DFT results

| crystal | system | theory | remark | mean S-Zn ICOHP (added S bonded to 3 Zn) [eV] | mean S-Zn bond order ICOBI (added S bonded to 3 Zn) |
|---|---|---|---|---|---|
| initially clean w-ZnO(10-10) with 1.5 nm⁻² O exchanged for S | 1.34 nm² cell | r2SCAN+rVV10 | from a provisional projection | -2.52 | 0.42 |